When a (010) film of Sc3Ta2NbC6 (about 14 Å thick ({11-20} on the underlying hexagonal axes), with Y for the outermost Sc) is calculated with DFT (LDA), the work function is 3.20 eV.
When the K2RbCs3Sb2(11-20) surface (space group #156) (9.2 Å film) is calculated with hybrid DFT (HSE06), the VBM depth below vacuum is 2.57 eV.
We ran HISS on Br substituting for I (site 2 of 2) in a sheet of Bi2SSeI2 (1 in 12) (remark: doubtful) and found that its VBM depth below vacuum is 6.91 eV.
When a neutral In-on-Hf antisite defect (InHf) in InMn4Hf (space group #216) (24-atom cell) is calculated with DFT (PBEsol), the average displacement of first-nearest-neighbor atoms away from the defect site is 0.008 angstrom and the maximum atomic displacement in the host lattice is 0.019 angstrom.
When V2AgCuO6 (space group #71) is calculated with DFT (PBEsol), the N(E) within ~0.4 eV of EF is 0.383 states/eV per atom.
We ran DFT (LDA) on a neutral Sb vacancy (VSb) (site 2 of 7) in Al3In5PSb7 (space group #6) (32-atom cell, from the pure elements) (remark: doubtful: it includes the strain energy of another functional's geometry) and found that its defect formation energy is 2.77 eV.
We ran hybrid DFT (HSE06) on the Ni2Zr2Sc(100) surface (space group #127) (3.6 Å film) (remark: doubtful: it includes the strain energy of another functional's geometry) and found that its γ_surf is 1.85 J/m2.
We ran DFT (PBEsol) on a Mn-for-Ge substitution (MnGe) (site 1 of 5) in Ge7C (space group #25) (1 in 56) and found that its ΔE_sub is 1.52 eV.